DFT results

Sc6Hf15C19 (scandium hafnium carbide) (space group P-3); r²SCAN (remark: the magnetic order is undecided); maximum on-site magnetic moment: 0.03 μ_B; magnetisation μ_0M: 0.04 T; spin polarization ratio at the Fermi energy (absolute value): 8 %
K2Zr3Pd9P7 (potassium zirconium palladium phosphide) (space group P-6); r²SCAN+rVV10; mean atomic volume: 16.4 Å³ per atom
Ba16Sr7CuU8O48 (space group P-1); HSE06; calculated E_gap: 3.15 eV
BeSnF4 (beryllium tin fluoride) (space group Pnma); TASK; calculated E_gap: 6.30 eV
HfPd3 (space group P63/mmc); r²SCAN; crystallographic density D_x: 13.08 g/cm³; energy relative to the most stable decomposition products: 33 meV/atom; atomization energy per atom: 5.51 eV per atom; total density of states (TDOS) at E_F: 0.32 per eV per atom
CsTi2Ir8Sb2 (space group P4/mmm); r²SCAN; compression modulus: 94 GPa
MgIn3SiAs4P (space group C222); r²SCAN; net magnetic moment μ: 0.00 Bohr magnetons per atom
BaGa4O7 (space group C2/c), (111) surface; r²SCAN (remark: perhaps lowered by a distortion); surface energy per unit area: 1.06 J/m²